First-principles data

Task: estimate the DFT-PBEsol result for CuAuHf₂Si₄ [P4̄m2].
Answer: formation energy per atom -0.51 eV/atom

Task: estimate the DFT-PBE result for scandium niobate [P4̄m2] (remark: doubtful: it includes the strain energy of another functional's geometry).
Answer: formation energy per atom -3.10 eV/atom

Experiment gives ThSi2 (phase not stated) a formation enthalpy of -42 kcal/mol, or -0.607 eV/atom (298 K).
Q: What does DFT (LDA) give for thorium disilicide [I4/mmm]?
A: The formation energy per atom is -0.35 eV/atom.

When Nb2C (β, hexagonal) is measured, the formation enthalpy is -195.1 kJ/mol (298 K).
Task: estimate the DFT-PBE result for diniobium carbide [Fd3̄m] (remark: doubtful: it includes the strain energy of another functional's geometry).
Answer: formation energy per atom -0.42 eV/atom

Task: estimate the PET-OMat-S (machine-learned potential) result for chalcopyrite SnMgAs₂.
Answer: formation energy per atom -0.30 eV/atom

Q: What does DFT (LDA) give for Pt₃Ti₂S₂Se₈ [P3̄m1] (remark: doubtful: it includes the strain energy of another functional's geometry)?
A: The formation energy per atom is -0.73 eV/atom.

Task: estimate the DFT-PBE result for AlAuS₂ [R3m].
Answer: formation energy per atom -0.43 eV/atom

Q: What does DFT-PBE give for Ni₄HoB [P6/mmm]?
A: The formation energy per atom is -0.51 eV/atom.